Simulation summary

With optB88-vdW//r²SCAN+rVV10, we obtain for the reaction [S]* + HfCp2Cl2 → Cl* + [S]Hf(C5H5)2Cl* (HfCp2Cl2 = dichlorobis(cyclopentadienyl)hafnium) at a full inhibitor layer of butanethiol (bound by BuSH → C4H9* + S* + ½ H2; 2.7 per nm²) on bare W(110) (1.48 nm² cell) (remark: not checked against measurements; from a constrained structure, not a true saddle) an ETS relative to the separated reactants of 0.05 eV and a reaction barrier from the adsorbed state of 1.09 eV.
Calculations on the reaction NH3(g) → NH2* + H* (dissociative adsorption; NH2 goes to the Si adatom and H to the Si rest atom) at an adatom and the nearest rest atom (bare Si and bare Si) on clean Si(111)-2×2 with adatoms (cell area 1.54 nm²) with transition-state theory on rev-vdW-DF2//r²SCAN+rVV10 (remark: r2SCAN+rVV10 missed its lab check on barriers; a spin crossing wasn't calculated; the surface has already gained unpaired spins) yield a decadic logarithm of the unimolecular rate constant (s⁻¹) for reaction of the adsorbed complex at 400 °C of 9.7, a decadic logarithm of the unimolecular rate constant (s⁻¹) for reaction of the adsorbed complex at 600 °C of 10.3, a decadic logarithm of the unimolecular rate constant (s⁻¹) for reaction of the adsorbed complex at 800 °C of 10.7 and a decadic logarithm of the unimolecular rate constant (s⁻¹) for reaction of the adsorbed complex at 1000 °C of 11.0.
With hybrid DFT (HSE06), we obtain for vanadium replacing In in c-In2O3 (global-minimum configuration found for each charge state) (remark: the supercell may bias an open shell's anisotropy; not checked against measurements) a min. slope of formation energy vs. (001) biaxial tensile strain across orientational variants of the defect, charge 0 of 74 meV/%, an upper bound over defect orientations of the formation energy change per unit tensile biaxial strain in the (001) plane, defect charge 0 of 79 meV/%, a lowest slope of formation energy vs. tensile strain among defect orientations, uniaxial stress along [110], charge 0 of 24 meV/% and a rate of change of the formation energy with uniaxial-stress tensile strain along [110], q = 0, highest value over orientations of 26 meV/%.
Calculations on the model's 15 Zr atoms bonded to six O in the amorphous ZrO2 in a stack of amorphous ZrO2 film on amorphous Al2O3 with PBEsol on HSE06 geometries (remark: atoms' shifts narrowly missed their lab check; one small model of the interface) yield a mean initial-state Zr 3d BE shift vs. the mean line inside the a-ZrO2 of -0.10 eV, a minimum initial-state Zr 3d core-level shift relative to the mean line inside the amorphous ZrO2 of -0.35 eV and a highest Zr 3d core-level BE shift excluding final-state effects, referenced to the mean line inside the amorphous ZrO2 of 0.06 eV.
With rev-vdW-DF2, we obtain for the reaction Ta(N(CH3)2)2* → Ta(N(CH3)2)* + N(CH3)2* on Al-terminated Al3Ta(110) a d(Ta–N) at the transition state for the bond being cleaved of 3.47 Å, an absolute value of the transition-state imaginary frequency, frozen slab of 44 cm⁻¹, a Bader charge on the adsorbate in the transition state (net) of -0.98 e and a ZPE correction to the forward barrier of -0.04 eV.
Calculations on an O vacancy near the interface of amorphous HfO2 on amorphous InGaZn4O7 (1.8 Å into the amorphous InGaZn4O7 from interface 1, at a site bonded to 1 Ga + 1 In + 2 Zn) with TASK (remark: one site in one model; one charge is only metastable; the glass itself may hold the carrier; not converged with the cell's size; a lower structure may be missing; the same calculation in HSE06 missed its lab check) yield a (+2/0) charge transition level above the a-InGaZn4O7 VBM of 2.34 eV.
With LAK + a Boltzmann-Landauer line model, we obtain for a polycrystalline fluorite CoSi2 interconnect line with a 0.5 nm nonconducting liner (trench twice as deep as wide, 295 K, diffuse walls, grains as long as the conductor is wide) (remark: not checked against measurements; some of the line model's inputs missed their lab checks; the grain boundaries' resistance may not be converged; a grain boundary is taken without spin, though a magnetic state lies lower; the grain boundaries' resistance may depend on the cell) a R/L at 8 nm trench width of 5070 Ω/μm, a R/L at 10 nm trench width of 2560 Ω/μm, a R/L at 15 nm trench width of 787 Ω/μm, a R/L at 20 nm trench width of 354 Ω/μm and a R/L at 50 nm trench width of 33.8 Ω/μm.
Calculations on gaseous HfOCl⁻ (singlet, anion of: chlorooxohafnium) with ωB97X-D3(BJ) yield a zero point energy (ZPE) of 0.083 eV.
With rev-vdW-DF2//r²SCAN+rVV10, we obtain for the reaction HfCl4 → HfCl3* + Cl* (dissociative adsorption) on bare hexagonal La2O3(0001) (1.20 nm² supercell) (remark: r2SCAN+rVV10 missed its lab check on barriers; a lower path may exist; the saddle may be that of another motion) an energy barrier measured from the adsorbed state of 0.60 eV, an ETS relative to separated reactants of -1.80 eV and a reverse activation energy of 0.04 eV.
Calculations on anion fragmentation (GeCl2(OH)2⁻ → GeCl2(OH) + OH⁻, gas phase) with ωB97M-V//ωB97X-D3(BJ) (remark: not checked against measurements) yield an E_diss at 0 K of 3.87 eV.
Calculations on the reaction N-Hf(NH2)(NMe2)2* + NH3 → N-Hf(NH2)2(NMe2)* + HNMe2 (co-reactant's ligand exchange; following N-H* + Hf(NMe2)4 → N-Hf(NMe2)3* + HNMe2 and then N-Hf(NMe2)3* + NH3 → N-Hf(NH2)(NMe2)2* + HNMe2; the grafted Hf is bonded to one NH and one NH2 of the surface) on (0001) surface of β-Si3N4 covered by 6.0 NH2 and 6.0 NH per nm² (1.50 nm² supercell) with r²SCAN+rVV10 yield a TS distance between the H and N atoms that become bonded of 1.29 Å, a TS distance between the Hf and N atoms that become bonded of 2.30 Å, a d(N–H) at the TS (bond cleaved) of 1.32 Å, a d(Hf–N) at the TS (bond cleaved) of 2.24 Å and a νi(TS), lower bound of 1189 cm⁻¹.
With r²SCAN+rVV10, we obtain for a shorted BaTiO3 FeCAP (P4mm phase, (001) orientation) with SrO-terminated SrRuO3(001) on both sides (21 cation planes thick, ending in TiO2, cubic perovskite SrRuO3 strained to fit the film, abrupt single-domain model, planes counted from the interface that the polarization points away from) (remark: not checked against measurements) an out-of-plane polar off-centering of cations relative to anions in cation plane 7 of 0.10 Å, an out-of-plane polar off-centering of cations relative to anions in cation plane 8 of 0.08 Å, an out-of-plane polar off-centering of cations relative to anions in cation plane 9 of 0.10 Å, an out-of-plane polar off-centering of cations relative to anions in cation plane 10 of 0.08 Å, an out-of-plane polar off-centering of cations relative to anions in cation plane 11 of 0.10 Å and an out-of-plane polar off-centering of cations relative to anions in cation plane 12 of 0.08 Å.
Calculations on the SiH2(OH)-Si(SiH3)2GeH3 + H2O2 reaction in water (Si-Si bond oxidation, SiGe cluster model) (stepwise oxidative pathway, 1 M etchant, 3 added explicit waters) with LC-ωPBE-D3(BJ)/SMD//B3LYP-D4 (remark: this method missed its lab check; in ωB97M-V/SMD it lies below a neighboring minimum, so is no barrier from that side) yield an activation free energy ΔG‡ from the isolated reactants to TS1 at 25 °C (H transfer with formation of the Si-O bond) of 70.3 kJ mol⁻¹ and a G(TS2) − G(separated reactants) for H transfer at 25 °C of 81.6 kJ mol⁻¹.
With DFT (r2SCAN), we obtain for shear displacement of 1/2[1-10] across the (111) slip plane in BN (F-43m, No. 216) (shuffle set, n = 10×10²⁰ cm⁻³) (remark: not checked against measurements) an unstable stacking fault energy γ_usf with relaxation only normal to the slip plane of 6804 mJ/m², a fractional slip displacement at the energy maximum, relaxed only along the plane normal of 0.5 and a maximum restoring stress, relaxation along the plane normal only of 84.99 GPa.
With r²SCAN+rVV10//rev-vdW-DF2, we obtain for the reaction CH3NCH2O* → CH3NCH2* + O* on Cu(111) (remark: not checked against measurements) a reaction energy E_rxn, non-interacting separate adsorbates of 0.28 eV.
Calculations on F replacing N in alpha-GaN (net magnetization 1 μB (q = +1), 0 μB (q = 0)) with DFT (r2SCAN) (remark: one charge is never the lowest (negative U); this method missed its lab check) yield an ε(+/0) − Ev of 1.91 eV and a donor ionization energy (+/0) of 0.45 eV.
Calculations on dissociation of adsorbed CH3CH into CH3C* and H* on Si-terminated Mo3Si(110) with harmonic transition-state theory on RPBE//rev-vdW-DF2 yield a log10 of the forward rate coefficient in s⁻¹ at 200 °C of 9.0, a log10 of the forward rate coefficient in s⁻¹ at 300 °C of 9.7, a log10 of the forward rate coefficient in s⁻¹ at 400 °C of 10.2 and a common logarithm of the rate constant of the back reaction in s⁻¹ per site, at 300 °C and unit coverages of 11.8.
With DFT (LDA), we obtain for Hf0.5Zr0.5O2, tetragonal, S.G. P42/nmc, cation sites 12.5% Y and 12.5% Ta (no applied stress, one SQS realization with cell contents Hf12Zr12Y4Ta4O64) (remark: the same calculation in r2SCAN+rVV10 missed its lab check) a mean static relative permittivity at constant strain of 34.2, a smallest principal value of εr^S (static) of 24.8, a middle principal static relative permittivity at fixed strain of 38.0 and a maximum principal static dielectric constant, strain-clamped of 39.6.
With PW6B95-D3(BJ)//ωB97X-D3(BJ), we obtain for the gas-phase oxygen transfer Ir(acac)(CO)2 + N2O → IrO(acac)(CO)2 + N2 (acac: acetylacetonate) (remark: the same calculation in ωB97M-V missed its lab check on activation energies) a H(TS) − ΣH(isolated starting reactants) at 298 K for step 2 of 2 on the singlet path of 180.6 kJ mol⁻¹.
Calculations on Cl at an interstitial site in zincite (ZnO) with DD-RSH-CAM yield a shortest Cl–O separation, defect charge +1 of 1.62 Å and a shortest Cl–Zn separation, defect charge -1 of 2.18 Å.
Calculations on an intermediate in the gas-phase ligand-exchange reaction Ga(CH3)3 + Al(C2H5)3 → Ga(C2H5)(CH3)2 + Al(C2H5)2(CH3) (spin singlet, original and newly formed bonds coexisting) with r²SCAN-D4//ωB97X-D3(BJ) (remark: not checked against measurements) yield an enthalpy relative to the separated reactants at 298 K of -74.2 kJ mol⁻¹.
With ωB97M-V/C-PCM//B3LYP-D4, we obtain for the cleavage of the Ge–Ge bond in GeH(GeH3)2-GeH3 (Ge cluster model) by HF in aqueous solution (direct reaction in 1 M etchant without forming an adduct, 3 extra explicit solvent waters) (remark: this method missed its lab check) a Gibbs free energy of the reactant complex relative to the separated reactants at 25 °C of 47.0 kJ mol⁻¹, a G(TS) − G(separated reactants) at 25 °C for forming Ge-F, breaking Ge-Ge and transferring 4 H of 178.5 kJ mol⁻¹ and a Gibbs free energy change from the separated reactants to the product complex at 25 °C of 62.3 kJ mol⁻¹.
Calculations on one NH3 molecule in organosilicate glass (SiCOH) with one methyl group to three Si (modelled as Si30C10O55H30) (at one cell's bottleneck, in a ring of 13 Si and 13 O atoms, centred 1.11 Å from the nearest atom of the undisturbed glass, closest contact H to H 2.08 Å, at the transition state) with r²SCAN+rVV10 (remark: the glass is a bond-switching model; a lower path may be missing; the top is approximate, as no saddle converged) yield a net molecular charge (Bader) of 0.01 e, a longest intramolecular bond length of 1.018 Å, a maximum atomic displacement of the glass of 1.82 Å and a glass strain energy of 0.53 eV.
With PBEsol on HSE06 geometries, we obtain for a vacant Ga site complexed with Si replacing Ga in InGaZnO4 (indium gallium zinc oxide) (P2/m, No. 10) (Ga and Zn ordered in rows, charge -1, spin 1/2, about C1 symmetry, nucleus: In with 6 O at 2.09 to 2.29 Å, 4.83 Å from the atom with the most spin) (remark: this charge is never the stable one) a CQ(¹¹⁵In) of 210 MHz and a net spin within the atom's Voronoi cell of 0.000 electrons.
Calculations on the etch step (*Ge)(*GeH)(*Si)SiH + HCl(g) → (*Ge)(*GeH)SiHCl + *SiH (HCl breaking the Si-Si back bond) on H-terminated Si0.5Ge0.5(100)-(2×1) with one H per dimer atom (Si site, nearest neighbors before the step: H 1.49 Å, Si 2.36 Å, Ge 2.40 Å, Ge 2.45 Å, bond broken: 2.36 Å, cell area: 1.22 nm²) with r²SCAN+rVV10 (remark: its k-points omit Γ, so the gap may be too wide; one random arrangement of the alloy) yield a position of the slab's highest filled level prior to reaction, with the vacuum level set to zero of -5.06 eV, an energy of the lowest unoccupied state of the initial slab, referenced to vacuum of -3.38 eV, a vacuum-aligned highest occupied level of the product slab, free of gaseous products of -5.26 eV and a lowest unoccupied energy level of the slab relative to vacuum after the reaction step and removal of any gaseous product of -3.50 eV.
With r²SCAN+rVV10, we obtain for Ce-substituted ZrO2 (monoclinic, P21/c) with a Ce cation fraction of 6.25% (Zr30Ce2O64 SQS supercell, one configuration, matched to the polar phase's (001) plane at +1% biaxial strain, own lowest-energy orientation) a CN_eff(Ce) of 6.7, an average length of bonds to Ce of 2.261 Å, a CN_eff(Zr) of 6.7, an average length of bonds to Zr of 2.153 Å, a CN_eff(O) of 3.4 and an average length of bonds to O of 2.158 Å.
With HSE06 (partly with r²SCAN force constants) + T-matrix and Boltzmann transport, we obtain for Ge replacing C in 4H-SiC (P6_3mc, No. 186) (4H structure, defects on C(h) at 1 × 10²⁰ cm⁻³, charge +2, 2 unpaired spins, phonon scattering by carriers excluded, 300 K, BTE-RTA) (remark: the same calculation in r2SCAN missed its lab check on dopants that give free carriers; the defect's scattering is probably a little low; leaves out scattering by the defect's spin or reorientation; rough, as its electronic state depends on the k-points; the force constants are rough) a phonon frequency f_50 at 50% of the accumulated κph of 7.6 THz and a mean free path below which phonons carry 50% of the heat of 41 nm.
With r²SCAN on r²SCAN+rVV10 geometries, we obtain for Ta in place of Hf paired with N in place of O at the 180° domain wall on (010) in polar orthorhombic (Pca21) HfO2 (with the tetragonal pattern kept and the polar layers in register, charge 0, defect at (0, 0, 0) and (0.25, -0.25, 0.25) of the non-polar parent's cell, 3-fold O site, one defect per 53 Å² of wall) (remark: not checked against measurements) a defect–domain-wall binding energy (positive = attractive) of 0.102 eV and a defect energy offset between the two domains, magnitude of 0.476 eV.
Calculations on a surface O atom (bonded to 2 H and Hf; donating an H bond to F, donating an H bond to O; 1.2 Å below the adsorbate-free surface's top heavy atom) beside intact adsorbed BF3 on amorphous HfO2 with 6.7 OH per nm² (coverage 0.84 per nm²) with r²SCAN on r²SCAN+rVV10 geometries (remark: one small patch, and a learned potential made the glass; a bond of the surface opens) yield an O Bader charge (ground state) of -1.38 e and a final-state Bader charge of O, including the core-hole charge of -0.89 e.
With r²SCAN + Boltzmann transport with a constant mean free path, we obtain for the Sr-Ga-Sn compound SrGaSn (P6_3/mmc, No. 194) (r²SCAN geometry) (remark: this method missed its lab check; so anisotropic that a polycrystal's value can lie far from the mean) an apparent carrier concentration from the magnitude of the mean Hall coefficient at 295 K of 0.329 ×10²² cm⁻³ and a carrier Hall mobility normalised to a mean free path of 1 nm at 295 K of 2.77 cm²/(V s).
Calculations on the perovskite polymorph of CaTiO3 ((111) film, -2% epitaxial strain, P21/c structure) with r²SCAN+rVV10 (remark: not checked against measurements) yield a mean Ca–X distance (X = bonded atom) of 2.432 Å, a minimum Ca bond distance d_min of 2.298 Å, a CN_eff(Ca) of 7.6, a maximum displacement d_max of Ca from its ideal site of 0.26 Å, a mean Ti–X distance (X = bonded atom) of 1.941 Å and a minimum Ti bond distance d_min of 1.927 Å.
With r²SCAN+rVV10, we obtain for w-GaN:La with La at 33.3% of cation sites ((0001) film, -1% biaxial strain, one Ga32La16N48 SQS) a mean Born effective charge of gallium at right angles to the c axis of 2.71 e, a Z*33(Ga), mean, with axis 3 along c of 2.83 e, a mean Born effective charge of lanthanum at right angles to the c axis of 3.92 e, a Z*33(La), mean, with axis 3 along c of 4.03 e, a mean Born effective charge of nitrogen at right angles to the c axis of -3.11 e and a Z*33(N), mean, with axis 3 along c of -3.23 e.